Calculated properties

Dy$_{2}$CuAu in Fm$\bar{3}$m | MS1 | magnetic moment: 2.40 μ_B/atom